- Cu1 Nb1 (space group P4/mmm, No. 123): r²SCAN C13 137.7 GPa, C33 246.9 GPa, C44 105.1 GPa, VRH Poisson's ratio 0.358, v_L (polycrystal) 5.301 km s⁻¹, polycrystalline transverse sound velocity 2.494 km s⁻¹
- Cu1 In1 Ni1 Sn1 (space group Pmm2, No. 25): GGA-PBEsol atomic volume 16.9 Å³/atom